La6MoO12 (space group #148), Mo on the La site (Mo_La); r2SCAN with HSE06 band edges (remark: further charges may be stable); number of unpaired electrons per defect of charge +3: 0.00; number of unpaired electrons per defect of charge +2: 1; number of unpaired electrons per defect of charge +1: 2
TmRuGe (space group #62), (101)-oriented surface, outermost layer TmGe, subsurface Tm; r2SCAN meta-GGA; surface formation energy: 1.30 J m⁻²
Al2CS (space group #122), N dopant on a S site (N_S); r2SCAN with HSE06 band edges (remark: further charges may be stable); (-/0) defect level above the top of the valence band: 0.56 eV; (-/0) defect level below the bottom of the conduction band: 1.97 eV
BaCa2MgSi2O8 (space group #147), H interstitial (H_i), growth conditions most conducive to defect formation; r2SCAN with HSE06 band edges; formation energy at the VBM for charge state +1: -2.26 eV; formation energy at the VBM for charge state -1: 6.82 eV
PbTe3 (space group #129), (001)-oriented surface, outermost layer 2 Te, subsurface Pb; r2SCAN+rVV10; vertical relaxation of surface tellurium (negative towards the centre of the slab): -0.06 angstrom
CaFeOSe (space group #36), (010)-oriented surface, outermost layer Ca, subsurface Se; r2SCAN meta-GGA; sphere-integrated magnetic moment of the topmost iron atoms: 3.05 Bohr magnetons
Sr2ZnAl3 (space group #8), (20-1)-oriented surface, outermost layer Sr, subsurface Al and Zn; r2SCAN meta-GGA; work function: 2.44 eV
Ag2HgGeTe2S2 (space group #5), Hg vacancy (V_Hg); DD-RSH-CAM (remark: further charges may be stable); (2-/0) defect level above the top of the valence band: 0.70 eV; (2-/0) defect level below the bottom of the conduction band: 0.31 eV
CaAs2O6 (space group #162), interstitial As (As_i), growth conditions most conducive to defect formation; r2SCAN with HSE06 band edges; defect formation energy E^f for a mid-gap Fermi level: 4.25 eV
AgCuAl2Te4 (space group #82), Mg dopant on an Al site (Mg_Al), 2d position, fractional coordinates 0, 0.5, 0.75, optimal growth conditions for forming this defect; r2SCAN+rVV10 with HSE06 band edges; defect formation energy E^f for a mid-gap Fermi level: -0.17 eV
V5B6 (space group #65), (001)-oriented surface, outermost layer V3B2, subsurface V2B4; r2SCAN meta-GGA; work function: 4.36 eV
4H-silicon carbide (space group #186), pair made of a S dopant on a C site and a P dopant on a Si site (S_C–P_Si); HSE06 hybrid DFT; complex binding energy (> 0 is attractive) for P_Si^+ + S_C^2+ -> (P_Si-S_C)^3+: -1.39 eV; complex binding energy (> 0 is attractive) for P_Si^+ + S_C^+ -> (P_Si-S_C)^2+: -0.16 eV; complex binding energy (> 0 is attractive) for P_Si^+ + S_C^0 -> (P_Si-S_C)^+: 1.22 eV
ZrWMo (space group #74), (101)-oriented surface, outermost layer a half layer of Mo, subsurface Zr; r2SCAN meta-GGA; work function: 3.03 eV
MgHgSi2As4 (space group #82), (110)-oriented surface, outermost layer As, subsurface MgSi, from the bulk band edges; r2SCAN meta-GGA; electron affinity: 3.99 eV
cristobalite-type boron arsenate, F dopant on an O site (F_O), growth conditions most conducive to defect formation; r2SCAN with HSE06 band edges (remark: further charges may be stable); defect formation energy E^f for a mid-gap Fermi level: 1.32 eV
alphaII-vanadyl phosphate, W dopant on a vanadium site (W_V); r2SCAN+rVV10 with HSE06 band edges (remark: further charges may be stable); (0/+) defect level above the top of the valence band: 2.09 eV; (0/+) defect level below the bottom of the conduction band: 1.01 eV
Sc5O2 (space group #15), (301)-oriented surface, outermost layer Sc5O2, subsurface Sc5O2; r2SCAN meta-GGA; direction-averaged surface stress (tensile positive): 1.4 N/m
palladium thiophosphate (space group #164), N dopant on a S site (N_S), 6i Wyckoff site with reduced coordinates (0.18, 0.82, 0.19); r2SCAN+rVV10 with HSE06 band edges; (0/+) defect level above the top of the valence band: 0.28 eV; (0/+) defect level below the bottom of the conduction band: 2.31 eV; (-/0) defect level above the top of the valence band: 1.17 eV; (-/0) defect level below the bottom of the conduction band: 1.43 eV
AgMg2InSe4 (space group #8), (010)-oriented surface, outermost layer AgMg2InSe4, subsurface AgMg2InSe4; r2SCAN+rVV10; vertical relaxation of surface silver (negative towards the centre of the slab): -0.64 angstrom; vertical relaxation of surface indium (negative towards the centre of the slab): -0.59 angstrom
Y2Co2Cu (space group #71), (101)-oriented surface, outermost layer a half layer of Cu, subsurface Y; r2SCAN meta-GGA; work function: 2.89 eV
Ba3Sb2O (space group Pbam), (110) surface, ending in Ba over Ba and Sb, from the bulk band edges; HSE06 hybrid DFT; electron affinity: 1.87 eV
GaAl7O12 (space group #148), Ga vacancy (V_Ga), growth conditions most conducive to defect formation; r2SCAN with HSE06 band edges; formation energy at the VBM for charge state +1: 5.06 eV; formation energy at the VBM for charge state -2: 9.33 eV; formation energy at the VBM for charge state -3: 12.69 eV
Zn4TeSe3 (space group R3m), (11-20) surface, ending in Zn4TeSe3 over Zn4TeSe3; r2SCAN+rVV10; surface formation energy: 0.46 J m⁻²
iron(III) niobate (space group #12), (001)-oriented surface, outermost layer O, subsurface O and FeO, from the bulk band edges; HSE06 hybrid DFT; electron affinity: 4.05 eV